Calculated properties

With r2SCAN+rVV10, we obtain for zinc blende ZnO with Na on 16.7% of the cation sites and In on 16.7% of the cation sites (stress-free, one quasi-random Zn32Na8In8O48 cell) (remark: not checked against measurements) an E − E$_{wz}$ of 9.1 meV per formula unit.

With r2SCAN meta-GGA, we obtain for V_Ga near the interface of SiO$_{2}$ on polar Al$_{0.25}$Ga$_{0.75}$N surfaces (5.8 Å into the Al0.25Ga0.75N from interface 1, the metal face, (0001), of Al0.25Ga0.75N against SiO2, at a site bonded to 4 N) (remark: one site in one model; the defect moves or rebonds away from this site; includes a wider rearrangement of the stack; not converged with the cell's size; an unsure charge correction; a broken-symmetry spin state; the same calculation in HSE06 missed its lab check) a spacing of the (q/q−1) and (q+1/q) charge transition levels, U_eff = ε(q/q−1) − ε(q+1/q), at q = +2 of -0.94 eV.

With harmonic transition-state theory on rev-vdW-DF2, we obtain for the reaction MoH2(EtCp)2* → MoH2(EtCp)* + (EtCp)* on Mo(110) precovered with 9.1 CO per nm² (1.75 nm² cell) (remark: this method missed its lab check on clean surfaces' barriers; an adsorbate's ring lies on the surface, and has nearly left its metal; an adsorbed state may be short-lived; the barrier may be far too high, as the path may not begin at the reactant's lowest pose; the barrier may be far too high, as the top wasn't joined to the reactant; no saddle, as the path falls straight to the products; may be too fast, as any rise to the separated fragments isn't counted) a log10 of the forward rate constant in s⁻¹ at 200 °C of 1.6, a log10 of the forward rate constant in s⁻¹ at 300 °C of 3.4 and a log10 of the forward rate constant in s⁻¹ at 400 °C of 4.7.

Calculations on the band of the O-H stretch of OH bonded to three Mg (2 modes per cell) at the reacting site after the step O-H* + Hf(NMe2)4 → O-Hf(NMe2)3* + HNMe2 on hydroxylated MgO(111), with 13.1 bridging OH per nm² (0.9 nm² cell) with DFT (PBEsol) (remark: not checked against measurements; the product may have lower forms; rough, from few k-points) yield an IR band intensity per simulation cell (sum over both field directions parallel to the surface) of 16 km/mol.

With r2SCAN+rVV10//rev-vdW-DF2, we obtain for the splitting of N2H4* into 2 NH2* on the iridium (111) facet bearing an acetylacetonate (acac) adlayer of 1.9 ligands per nm² (1.61 nm² cell, acac: acetylacetonate) (remark: the same calculation in rev-vdW-DF2 missed its lab check on clean surfaces' barriers; any barrier to entering the layer is left out) an E$_{TS}$ − E(gas-phase reactant) of -1.55 eV.

Calculations on Si$_{3}$Ge (P-4m2) with a substitutional Sn concentration of 3.8×10²⁰/cm³ (1.04% of Si lattice sites) (ordered alloy, periodic array of neutral dopants, site beside 2 Si and 2 Ge, at the undoped r2SCAN lattice, site symmetry mm2, no spin-orbit coupling) with LAK on r2SCAN geometries (remark: not checked against measurements) yield a computed undoped band-gap energy E$_{g0}$ of 0.928 eV.

Calculations on an O atom (bonded to 3 In; 2.50 Å from the defect) at an O vacancy holding one H (charge -1; as H on metal; the missing O was bonded to 3 In and 1 Ga; nearest metals Ga at 1.7 Å, In at 2.0 Å, In at 2.4 Å, In at 2.7 Å and In at 2.9 Å) in amorphous oxide of In and Ga in the atomic ratio 1:1 with HSE06 on r2SCAN geometries (remark: such values missed their lab check; a learned potential made the glass; the structure isn't a minimum in HSE06; it may ionize in a larger cell; metals trap two of the electrons, and in HSE06 such forms are almost never as stable as charge +1) yield a ¹⁷O C_Q of 5.71 MHz.

Calculations on the etch step (*O)3SiF + HCl(g) + NH3(g) → (*O)2SiClF + *OH + NH3(g) (HCl breaking the Si-O back bond, with NH3 as the proton's relay) on (101)-oriented α-cristobalite SiO$_{2}$ with 4.9 single surface silanol groups per square nanometer (1.63 nm² cell) with HSE06-D3(BJ)//r2SCAN+rVV10 with a ωB97M-V cluster correction (remark: r2SCAN+rVV10 missed its lab check on barriers; a better way to the gas may need less; a higher saddle may lie on the way; a proton is already shared or passed in the adsorbed state; the saddle covers only a later part of the step) yield an overall activation barrier including desorption (largest uphill energy difference from any state to a later one) of 2.65 eV.

With transition-state theory on rev-vdW-DF2 on r2SCAN+rVV10 geometries, we obtain for one He atom in vitreous WO$_{3}$ (remark: not checked against measurements; a learned potential made the glass; its cells are open ones, with large voids; may be far too high, as there is hardly a barrier; uncertain by an order of magnitude or more; a real film may be far more permeable; in some cells the top is approximate, as no saddle converged, or the barrier is only a lower bound for its path, or a lower path may be missing) a base-10 logarithm of the dilute-gas permeability P in mol/(m s Pa) at 25 °C, median across 3 cells of -11.7, a base-10 logarithm of the dilute-gas permeability P in mol/(m s Pa) at 200 °C, median across 3 cells of -11.8 and a base-10 logarithm of the dilute-gas permeability P in mol/(m s Pa) at 400 °C, median across 3 cells of -11.7.

Calculations on a defect pair of a substitutional Fe impurity at the Ga site and a substitutional In impurity at the Ga site (FeGa–InGa) in monoclinic Ga$_{2}$O$_{3}$ (charge 0, spin 5/2, on the Ga site with 6 O at a mean 2.00 Å and the Ga site with 6 O at a mean 2.00 Å, about C1 symmetry, nucleus: In with 6 O at 2.08 to 2.19 Å, part of the defect, 3.1 Å from the atom with the most spin) with r2SCAN on HSE06 geometries (remark: the isotropic part lacks core polarization) yield an isotropic hyperfine coupling constant a$_{iso}$ for ¹¹⁵In of 8.21 MHz and an axial hyperfine parameter b for indium-115 (with A∥ = a + 2b) of 0.62 MHz.

Calculations on Al on Sn's site next to F on O's site in rutile SnO2 (space group P42/mnm) (charge +1, spin 1/2, about Cs symmetry) with DD-PBE0 on HSE06 geometries yield a summed spin population Σρ(Al) of -0.01 electrons, a summed spin population Σρ(F) of 0.00 electrons, a summed spin population Σρ(O) of 1.02 electrons and a summed spin population Σρ(Sn) of -0.01 electrons.

With HISS + one-dimensional multiphonon theory with HSE06 coupling, we obtain for Al on Si's site next to Se on Si's site in diamond cubic Si (space group Fd-3m) (net spin 0 μB at charge +1 and 1 μB at charge 0) (remark: from an extrapolated curve; other routes probably dominate; such values missed their lab check badly, and real capture can be far faster) a direct multiphonon electron capture cross-section at room temperature, charge state +1 of 9.2e-15 cm².

Calculations on gaseous Co(acac)3 (name: tris(acetylacetonato)cobalt) with binary-encounter-Bethe (BEB) theory on G0W0 levels//ωB97X-D3(BJ) (remark: not checked against measurements) yield a Maxwellian electron-impact ionization rate coefficient at T$_{e}$ = 2 eV of 1.6e-15 m³/s, a Maxwellian electron-impact ionization rate coefficient at T$_{e}$ = 3 eV of 1.1e-14 m³/s, a Maxwellian electron-impact ionization rate coefficient at T$_{e}$ = 5 eV of 6.8e-14 m³/s and a Maxwellian electron-impact ionization rate coefficient at T$_{e}$ = 10 eV of 3.5e-13 m³/s.

With HSE06 on r2SCAN geometries, we obtain for BAs (F-43m) with Mg replacing 1.56% of the B atoms (5.7×10²⁰ cm⁻³) (periodic array of neutral dopants, at the undoped r2SCAN lattice, no spin-orbit coupling) (remark: not checked against measurements) an unfolded spectral weight at the Fermi wave vector k$_{F}$ of 61 %, a Mg character of the band at the Fermi surface of 2.5 % and a projected weight of the undoped band on the atom to be replaced, at the Fermi surface of 0.7 %.

With r2SCAN meta-GGA, we obtain for the recoil ejection of O from the surface of monolayer of MoS2, then modified (S replaced by 2 O: 2.9 per nm²) (kick along the outward normal to the O atom, which has 1 O-Mo bond to the surface and is outermost, 1.40 nm² cell at 0 K) (remark: on a coarse k-mesh that may miss the band edges) a computed band gap E$_{g}$ of the slab prior to recoil of 0.48 eV.

With HSE06 ΔSCF on r2SCAN+rVV10 geometries, we obtain for an F atom (bonded to Ga of the surface) of reacted ClF3 (split into Cl (on As and In), F (on Ga), F (on In) and F (on Ga and In)) on bare In0.5Ga0.5As(110) (coverage 0.69 per nm²) (remark: its lab check passed, but had no case like this; the alloy is an ordered stand-in; other products may be lower) an E$_{B}$(F 1s) (adsorbate-free surface E$_{vac}$ = 0, calibrated to one experimental line) of 688.32 eV.

Calculations on an In atom (neighbours O at 2.09, 2.18, 2.19 and 2.27 Å; nearest metal Zn at 3.03 Å; 1.96 Å from the defect) with the most spin in its sphere at an O vacancy with one H 3.5 Å away (charge 0; as H on metal; the missing O was bonded to 3 In; the metals nearest to the vacant site are In at 2.0 Å, In at 2.3 Å, In at 2.5 Å, In at 2.8 Å and Zn at 3.4 Å) in In-Ga-Zn oxide (amorphous, 5:1:6 metal atomic ratio) with HSE06 on r2SCAN geometries (remark: a learned potential made the glass; it may ionize in a larger cell; this form is never the stable one in HSE06) yield a s-projected atomic spin population (PAW sphere) of 0.107 electrons, an on-site p spin magnetisation within the PAW radius of 0.067 electrons and a l = 2 spin population in the atom's PAW augmentation sphere of 0.008 electrons.

With LAK on r2SCAN geometries, we obtain for an O atom (bonded to 3 In; 2.80 Å from the defect) at an O vacancy holding one H (charge +1; as H on metal; the missing O was bonded to 2 In and 2 Zn; nearest metals Zn at 2.2 Å, Zn at 2.3 Å, In at 2.3 Å, In at 2.6 Å and In at 3.0 Å) in amorphous oxide of In and Zn in the atomic ratio 2:1 (remark: such values missed their lab check; a learned potential made the glass) a ¹⁷O C_Q of 5.12 MHz.

With r2SCAN on HSE06 geometries, we obtain for N on C's site next to N on C's site in C (space group Fd-3m) (charge +1, spin 1/2, about D3d symmetry, nucleus: C with 4 C at 1.54 Å, 4.85 Å from the atom with the most spin, mean of 6 alike) (remark: in a test radical the isotropic part was over 25% off the all-electron value) a carbon-13 contact hyperfine coupling of 1.80 MHz and an axial component b of the carbon-13 hyperfine tensor (A∥ = a + 2b) of 0.20 MHz.

With HSE06 on r2SCAN geometries, we obtain for an H atom (of a hydroxyl; nearest O at 0.993 and 1.83 Å; its O has Ga at 1.93 Å (which has 4 O), Zn at 2.13 Å (4 O), Zn at 2.19 Å (4 O)) at interstitial H (charge +1; as a hydroxyl; nearest metals Zn at 2.4 Å, Ga at 2.5 Å, Zn at 2.6 Å, Ga at 2.6 Å and Zn at 2.8 Å) in amorphous oxide of Ga and Zn in the atomic ratio 1:5 (remark: such values missed their lab check, which had only other elements; a learned potential made the glass) a C_Q (e²qQ/h) of ²H of 0.216 MHz and a η (EFG) of 0.03.

Calculations on the transfer of one chlorine atom from AlCl3* to the surface, leaving AlCl2*, on IrAl(110) (Al/Ir-terminated, 2.9 preadsorbed CH2CHCH2/nm²) (1.02 nm² cell) with harmonic transition-state theory on rev-vdW-DF2 (remark: this method missed its lab check on clean surfaces' barriers; the saddle has no imaginary mode on a rigid slab; may be too fast, as any rise to the separated fragments isn't counted) yield a log10 of the forward rate constant in s⁻¹ at 200 °C of 7.1, a log10 of the forward rate constant in s⁻¹ at 300 °C of 8.0, a log10 of the forward rate constant in s⁻¹ at 400 °C of 8.7 and a log10 of the reactive uptake coefficient at 300 °C, excluding site blocking by the layer of 0.0.

Calculations on La on Al's site in InAl3P4 (space group P-43m) (an ordered alloy) with r2SCAN meta-GGA yield an unpaired electron count at charge +1 of 1, an unpaired electron count at charge 0 of 0.0 and a μ_La in the PAW sphere at defect charge state q = +1 of 0.07 Bohr magnetons.

Calculations on a substitutional Co impurity at the Al site (CoAl) in α-Al$_{2}$O$_{3}$ (net spin 2 μB at charge 0 and 3 μB at charge -1, in a metastable form at charge 0) with DD-r2SCAN (remark: a lower electronic state was found; such values missed their lab check) yield a FWHM at 0 K of the luminescence from electron capture by a centre of charge 0 of 0.79 eV and an emission bandwidth at 0 K for hole capture by a center of charge -1 of 0.71 eV.

With harmonic transition-state theory on optB88-vdW//rev-vdW-DF2, we obtain for RhCl3* ⟶ RhCl2* + Cl* on a 20.2 nm⁻² Rh-precovered, Si-terminated RhSi(011) surface (MnP type, b < a < c) (1.58 nm² cell) (remark: the same calculation in rev-vdW-DF2 missed its lab check on clean surfaces' barriers; an adsorbed state may be short-lived; it may split as it lands; the saddle is mainly another motion than the bond's breaking; may be too fast, as any rise to the separated fragments isn't counted) a log10 of the forward rate constant in s⁻¹ at 200 °C of 10.6, a log10 of the forward rate constant in s⁻¹ at 300 °C of 11.0 and a log10 of the forward rate constant in s⁻¹ at 400 °C of 11.2.

With HSE06 hybrid DFT, we obtain for Zr on Al's site next to a vacancy of N in wurtzite AlN (space group P63mc) (charge -1, spin 1/2, about Cs symmetry, nucleus: Zr with 4 N at 2.12 to 2.86 Å, part of the defect and with the most spin) (remark: hardly checked against measurements for such a metal; the orbital term is left out, and may be large; the isotropic part lacks core polarization) a ⁹¹Zr anisotropic hyperfine coupling constant b (A∥ = a + 2b) of -30.4 MHz.

Calculations on the reactant complex of the gas-phase oxidative addition RhCl3 + H2S → RhH(SH)Cl3 (singlet) with PW6B95-D3(BJ)//ωB97X-D3(BJ) (remark: not checked against measurements; a ground state's spin is unsure) yield an enthalpy relative to the separated reactants at 298 K of -100.8 kJ mol⁻¹.

With ωB97M-V//ωB97X-D3(BJ), we obtain for gaseous Cu(SiHCl2)(dmap) (dmap: 1-dimethylamino-2-propoxide) a GS spin multiplicity of 2.

With r2SCAN+rVV10 with HSE06 band edges, we obtain for a substitutional Fe impurity at the Cd site (FeCd) in Mg$_{3}$CdTe$_{4}$ (space group P$\bar{4}$3m, no. 215) (an ordered alloy, with the pure elements as reservoirs) (remark: not checked against measurements) a midgap formation energy of 1.40 eV and a ground-state defect charge for E$_{F}$ − E$_{V}$ = E$_{g}$/2 of 0.00 e.

With ωB97X-D3(BJ), we obtain for the gas-phase ligand exchange Hf(CH3)3Cl + Al(CH3)3 → Hf(CH3)4 + Al(CH3)2Cl a length of the reacting Hf–Cl bond in the first reactant of 2.36 Å, a Mayer bond order of the first reactant's reacting hafnium–chlorine bond of 1.06, a Hirshfeld partial charge on the Hf atom of the first reactant of 0.76 e, an Al–C bond length (reacting bond, second reactant) of 1.96 Å, a MBO of the reacting Al–C bond in reactant 2 of 1.05 and a q$_{Hirshfeld}$(Al) in reactant 2 of 0.59 e.

Calculations on an In atom (bonded to 6 O; to 5 O without the defect; 2.42 Å from the defect) at interstitial H (charge -1; as a hydroxyl; nearest metals In at 2.4 Å, In at 2.5 Å, In at 2.5 Å, In at 2.9 Å and Ga at 3.2 Å) in amorphous oxide of In and Ga in the atomic ratio 2:1 with r2SCAN meta-GGA (remark: such values missed their lab check, which had only other elements; a learned potential made the glass; it may ionize in a larger cell; metals trap two of the electrons, and in HSE06 such forms are almost never as stable as charge +1; includes a lasting rearrangement of the glass) yield a ¹¹⁵In nuclear quadrupole coupling constant (C_Q) of 216 MHz and a η (EFG) of 0.53.

With DD-PBE0 on HSE06 geometries, we obtain for a substitutional Ir impurity at the Ga site (IrGa) in ZB GaAs (charge 0, spin 1, about Cs symmetry, nucleus: As with 4 Ga at 2.45 to 2.46 Å, 6.19 Å from the atom with the most spin, mean of 4 alike) (remark: the ground state is unsure) a C$_{Q}$(⁷⁵As) of 7.00 MHz and a spin-up minus spin-down electron count in the atom's Voronoi cell of 0.022 electrons.

Calculations on an O atom (bonded to 2 In and 1 Ga at 1.88 to 2.11 Å) in In-Ga-Zn oxide (amorphous, 3:2:1 metal atomic ratio) (defect-free, quenched sample 7) with r2SCAN meta-GGA (remark: such values missed their lab check; a learned potential made the glass) yield a ¹⁷O C_Q of 5.01 MHz and a η (EFG) of 0.58.